Crystal & Symmetry & Case & Functional & Remark & Result \\
\hline
trigonal tantalum heminitride & P-31m, No. 162 & substitutional gallium impurity at the tantalum site (GaTa), chemical potentials bounded by the elemental phases or spontaneous vacancy formation, competing compounds not considered & PBEsol on r2SCAN geometries & not checked against measurements & defect formation energy of dissolved Ga, Ta-rich chemical potentials, bulk Ga reference 2.44 eV; defect formation energy of dissolved Ga, N-rich chemical potentials, bulk Ga reference 0.85 eV \\
reaction TiCpCl3* → TiCl3* + (Cp)* on Al-terminated Al3Ti(110) precovered with 7.1 CH3 per nm² & - & in-plane cell area 1.4 nm² & harmonic transition-state theory on rev-vdW-DF2 & this method missed its lab check on clean surfaces' barriers; the layer has a lower arrangement that the search missed; the program warned about an electronic state; the layer rearranges into a lower form than its reference; the search may have missed a lower arrangement of the layer; the layer is metastable; only an estimate, as no saddle converged; may be too fast, as any rise to the separated fragments isn't counted & log10 of the reactive sticking coefficient at 300 °C, neglecting site blocking by the layer -31.1 \\
monoclinic hafnium(IV) oxide & - & tungsten-lutetium pair (WHf–LuHf), charge -1, spin 1, about C1 symmetry, nucleus: Hf with 7 O at 2.04 to 2.24 Å, 3.4 Å from the atom with the most spin & HSE06 & hardly checked against measurements for such a metal; the isotropic part lacks core polarization & smallest-magnitude principal value of the ¹⁷⁷Hf hyperfine tensor 4.92 MHz; ¹⁷⁷Hf principal hyperfine coupling constant (middle by magnitude) 5.22 MHz; largest-magnitude principal value of the ¹⁷⁷Hf hyperfine tensor 5.63 MHz \\
Cl-covered Si0.5Ge0.5(100) surface (2×1, 1 Cl on each dimer atom) & - & etch step (*Si)GeCl3 → *SiCl + GeCl2(g) (GeCl2 leaving; once the site has reacted with 2 Cl2), at the Ge that starts bonded to Cl at 2.18, Cl at 2.18, Cl at 2.20, Cl at 2.77 and Si at 2.53 Å, whose 2.18 Å bond breaks, whose 2.53 Å bond breaks, 1.22 nm² cell & rev-vdW-DF2//r2SCAN+rVV10 & not checked against measurements; includes the strain of a crowded layer; may include the relief of strain in an etched pit; one random arrangement of the alloy; other bonds change too & ΔE to the adsorbed products, before desorption -0.80 eV \\
bare Ir(111) & - & F atom (bonded to Ta, and to Ir of the surface; one of 2 alike) of intact adsorbed TaF5, coverage 0.98 per nm² & PBEsol ΔSCF on r2SCAN+rVV10 geometries & not checked against measurements & ΔE_B(F 1s) + Φ(adsorbate-free surface), relative to the average over 5 F bonded to Ta in gaseous TaF5 -3.42 eV \\
α-cristobalite SiO2(101) with 4.9 single silanols per nm² & - & reaction O-H* + SiMe2Cl2 → O-SiMe2Cl* + HCl (first ligand exchange), 1.63 nm² cell & r2SCAN+rVV10 & - & new Si-O bond length in the product 1.64 Å \\
bare Cu(111) slab & - & C atom (bonded to 2 H, C and S) of intact adsorbed HexSH, adsorption density 0.67 nm⁻² & r2SCAN ΔSCF on r2SCAN+rVV10 geometries & its lab check passed, but had no case like this & C 1s core-level binding energy relative to E_F (calibrated against one experimental peak) 285.40 eV \\
interstitial H near the interface of amorphous Y2O3 on amorphous SiO2 & - & 3.9 Å into the amorphous SiO2 from interface 1, bonded to 1 O at charge +1, bonded to 1 Si at charge -1, Fermi level at the VBM of amorphous Y2O3, against H2 molecules & HSE06 & one site in one model; its depth differs with its charge; not checked against measurements & defect formation energy in charge state -1 4.53 eV \\
vacant Si site near the interface between a SiO2 overlayer and Si0.75Ge0.25(110) constrained to the in-plane lattice of Si & - & 6.5 Å from interface 2 on the Si0.75Ge0.25 side, at a site with 2 Ge and 2 Si nearest neighbours & TASK & one site in one model; a nearby site is lower; a lower state of another sort isn't counted; the defect moves or rebonds away from this site; the same calculation in HSE06 missed its lab check & effective Hubbard correlation energy U of the defect at charge -2 0.23 eV \\
molybdenum interstitial in amorphous Ru50Ti50 & - & largest-void insertion with ionic relaxation, mean of the per-site values & PBEsol on r2SCAN geometries & not checked against measurements; a learned potential made the glass & solution energy relative to bulk Mo 0.75 eV \\
cubic BAs & F-43m & Sc on B's site, with the pure elements as reservoirs & HSE06 & a hybrid suits this metal reservoir poorly; not checked against measurements & formation energy with the Fermi level at midgap 2.65 eV; favoured charge state with the Fermi energy at the middle of the band gap 0.00 e; defect formation energy at the valence band maximum (q = +1) 2.47 eV; defect formation energy at the valence band maximum (q = 0) 2.65 eV \\
the reaction AlCl3* → AlCl2* + Cl* on Al/Ni-terminated NiAl(110) precovered with 3.0 Me-amd per nm² & - & 1.64 nm² cell, Me-amd: N,N'-dimethylacetamidinate & RPBE//rev-vdW-DF2 & the reactant is unbound in this method, so this means little & transition-state energy relative to the adsorbed reactant 0.24 eV \\
H-terminated Si(110) (one H per surface Si atom) & - & ordered monolayer of the alkene C12H7F17 (Si-H* + R-CH=CH2 → Si-CH2CH2R*, R = 1H,1H,2H,2H-perfluorodecyl), 1-molecule cell, 2.39 molecules/nm² & rev-vdW-DF2 & this kind of calculation missed its lab check & monolayer height, measured from the uncoated surface's highest atom to the molecules' highest atom with H omitted 11.4 Å \\
bare h-La2O3(0001) & - & band of the symmetric C-H stretch of CH3 bonded to Si (3 modes per cell) at the reacting site after the step SiMe3(NMe2) → SiMe3* + NMe2*, in-plane cell area of 1.2 nm² & r2SCAN+rVV10 & such values missed their lab check in r2SCAN+rVV10; the product may have lower forms & harmonic vibrational frequency of the band's lowest mode 2977 cm^-1; harmonic wavenumber of the highest mode in the band 3008 cm^-1 \\
ordered In0.5Ga0.5As & - & primary In recoil, CuAu-ordered ZB, knock-on atom with 4 As neighbours, 144-atom box at 0 K, near-[-1-1-1] recoil (≈3° off), 67° off the nearest bond, undeflected path passing 2.1 Å from the As atom 4.3 Å ahead, single 9.09 eV recoil run & r2SCAN molecular dynamics & may be off, as a trajectory didn't conserve energy well & recoil atom displacement after 840.73 fs 4.83 Å \\
aqueous oxidation of the Ge-Si bond of Ge(OH)-Si at a corner of a ten-atom cage cut from silicon and capped with H, as on a (111) face, with Si elsewhere (a cluster model of SiGe) by peracetic acid & - & +3 explicit H₂O, c(etchant) = 1 mol/L, stepwise oxidation, alternative to the most favorable path found & r2SCAN-D4/SMD//B3LYP-D4 & this method missed its lab check; ωB97M-V's barriers for Ge and SiGe are far above those from measured etch rates & Gibbs free energy barrier at 25 °C (largest rise from the reactants or any preceding minimum) 67.6 kJ/mol \\
zinc-blende cadmium monosulfide & - & interstitial nickel atom (Ni_i), atoms exchanged with reservoirs of the pure elements & rev-vdW-DF2 with HSE06 band edges & a lower state may be missing; not checked against measurements & formation energy with the Fermi level at midgap 1.30 eV; favoured charge state with the Fermi energy at the middle of the band gap 1 e \\
aqueous WO2(OH)-OWO2OH + F⁻ reaction (W–O cleavage, WO3 cluster model) & - & 1 M etchant, 3 more waters treated explicitly, bond from the metal to the incoming group forms first & ωB97M-V/SMD//B3LYP-D4 & this method missed its lab check; no saddle was found, so a constrained structure stands in for it; includes the metal's uptake of water; the metal may hold too few waters; forms with a further bridge, which can be much lower, were left out & Gibbs energy of the W–O cleavage transition state (TS2) at 25 °C measured from the reactants at infinite separation -42.1 kJ/mol \\
bare wurtzite ZnO(10-10) & - & ordered monolayer of the phosphonic acid C6H7O3P (R-PO(OH)2 → RPO3H* + H*, R = phenyl, H* on a surface anion), 2.39 molecules per nm², 2 per cell & r2SCAN+rVV10 on rev-vdW-DF2 geometries & this kind of calculation missed its lab check; such changes were mostly too negative; protons moved, so the layer isn't quite the equation's product & ΔWF upon coating (vacuum-level offset, band bending not included) -0.08 eV \\
rutile germanium(IV) oxide & - & silicon-arsenic pair (SiGe–AsGe), charge -1, C2v symmetry, local vibrational mode: the only one, in a phonon gap & PBEsol at r2SCAN's lattice & its lab check passed, but had no case like this; may lie within the host's longitudinal optical band & ω_harm 476 cm^-1 \\
gas-phase dissociative electron attachment e⁻ + Mo(acac)3 → Mo(acac)2⁻ (rearranged) + acac & - & acac: acetylacetonato & B2GP-PLYP-D3(BJ)//ωB97X-D3(BJ) & not checked against measurements; a ground state's spin is unsure & 0 K thermochemical threshold energy 3.64 eV \\
In-Ga-Zn oxide (amorphous, 1:3:6 metal atomic ratio) & - & O atom (neighbours Ga at 1.84 Å (which has 4 O), Zn at 1.87 Å (4 O), Ga at 1.93 Å (3 O); 2.63 Å from the defect) at an O vacancy holding one H (charge -1; as H on metal; the missing O was bonded to 2 Ga and 2 Zn; nearest metals Zn at 1.8 Å, Zn at 2.2 Å, Ga at 2.7 Å, Ga at 3.1 Å and Ga at 3.4 Å) & r2SCAN & such values missed their lab check; a learned potential made the glass; it may ionize in a larger cell; metals trap two of the electrons, and in HSE06 such forms are almost never as stable as charge +1 & ¹⁷O QCC (C_Q) 4.13 MHz; quadrupole asymmetry parameter η 0.60 \\
single Ag impurity atom in a bond-switched amorphous SiO2 network at ordinary density & - & in charge state -1, E_F = (E_VBM + E_CBM)/2, averaged over the most favourable site per cell & r2SCAN & not checked against measurements; the glass is a bond-switching model & solution energy relative to bulk Ag 4.10 eV; E_sol (ref. free Ag atom) 1.23 eV \\
Ru(0001), with a quarter layer of O in hcp hollows (2×2) & - & N atom (bonded to H and 2 C, and to Ru of the surface) of intact adsorbed HNEtMe, coverage 0.99 per nm² & RPBE ΔSCF on r2SCAN+rVV10 geometries & its lab check passed, but had no case like this & N 1s core-level binding energy relative to E_F (calibrated against one experimental peak) 399.65 eV \\
alpha-aluminum(III) oxide & - & germanium-fluorine pair (GeAl–FO), charge +1, spin 1/2, about C1 symmetry, nucleus: O with 3 Al at 1.86 to 1.96 Å and 1 Ge at 1.91 Å, 1.91 Å from the atom with the most spin & DD-PBE0 on HSE06 geometries & this charge is never the stable one & ¹⁷O A_iso -108 MHz; ¹⁷O anisotropic hfi parameter (A∥ − a)/2 -20.0 MHz; local spin population from Voronoi analysis 0.117 electrons \\
aqueous redox couple [WO2F4]²⁻/[WO2F4]³⁻, written as [WO2F4]²⁻ + e⁻ ⇌ [WO2F4]³⁻ & - & - & r2SCAN-D4/SMD//B3LYP-D4 with no outer waters and a literature proton hydration energy & the same calculation in ωB97M-V/SMD missed its lab check; the method's mean absolute error on like measurements is 0.26 V & standard redox potential (vs. SHE) -2.37 V \\
monoclinic ordered Ga0.125Al0.875N & Cm, No. 8 & substitutional beryllium impurity at the aluminum site (BeAl), ordered alloy, Wyckoff position 4b, coordinated by 4 N at an average distance of 1.89 Å & DD-RSH-CAM & - & shortest Be–N separation, defect charge +1 1.57 Å; distance of the Be atom from the lattice site, charge +1 0.63 Å \\
H-terminated Ge(111) (one H per surface Ge atom) & - & etch step (*Ge)GeH2(OH) + H2O(g) → *GeH + GeH2(OH)2(g) (H2O breaking the last Ge-Ge back bond), simulation cell of 1.25 nm² & r2SCAN+rVV10 & - & transition-state shift in the cell's outward dipole moment, referenced to the surface before the step 0.38 e Å; Hirshfeld charge at the saddle point on the O atom taking part in the reaction -0.15 e; Hirshfeld charge at the saddle point on the H atom taking part in the reaction 0.11 e; change in outward dipole moment per cell after the reaction step and removal of any gaseous product, relative to the surface before the step 0.14 e Å \\
amorphous InGaZnO4 with 6.9 OH per nm² & - & band of the bend of OH bonded to Ga and In (the lower in wavenumber of 2 such; one mode per cell) at the reacting site before the step O-AlCl2* + H2O → O-AlCl(OH)* + HCl (earlier: AlCl3 monomer binds at O-H and loses Cl as HCl), 1.2 nm² cell & r2SCAN+rVV10 & such values missed their lab check in r2SCAN+rVV10; one small patch, and a learned potential made the glass & harmonic vibrational wavenumber ν̃ 832 cm^-1; harmonic band position after H → D exchange 610 cm^-1 \\
gaseous W(NtBu)2 & - & name: bis(tert-butylimido)tungsten & binary-encounter-Bethe (BEB) theory on G0W0 levels//ωB97X-D3(BJ) & not checked against measurements; spin-contaminated & total electron-impact ionization cross section Q_ion(8 eV) 0.415 Å²; total electron-impact ionization cross section Q_ion(10 eV) 1.33 Å²; total electron-impact ionization cross section Q_ion(12 eV) 2.90 Å²; total electron-impact ionization cross section Q_ion(15 eV) 6.68 Å²; total electron-impact ionization cross section Q_ion(20 eV) 14.5 Å²; total electron-impact ionization cross section Q_ion(30 eV) 25.1 Å² \\
amorphous oxide of In and Zn in the atomic ratio 2:1 & - & O atom (bonded to 2 In and 2 Zn; 3.52 Å from the defect) at interstitial H (charge +1; as a hydroxyl; nearest metals Zn at 2.4 Å, In at 2.6 Å, Zn at 2.8 Å, In at 2.9 Å and In at 2.9 Å) & r2SCAN & not checked against measurements; a learned potential made the glass; without the cell's charged background, about 0.2 eV higher per unit of positive charge; with the core hole its sign may differ & initial-state contribution to the O 1s binding energy shift from the average over O atoms in the defect-free film 0.32 eV; O 1s binding energy shift in the initial-state approximation, relative to the same atom without the defect 0.18 eV \\
fluorinated rutile SnO2 (110) facet with 9.3 × 10¹⁴ F atoms/cm² & - & reaction Sn(NMe2)* + 3 F* → Sn vacancy + SnF3(NMe2)(g) at a top Sn atom (originally bonded to 5 O and 1 F), surface area of 1.29 nm² per cell & RPBE//r2SCAN+rVV10 & not checked against measurements; a ligand is more a radical than an anion; electrons also move or pair; its electronic state is in doubt; sensitive to the slab's thickness & E_des of the etch product 2.98 eV \\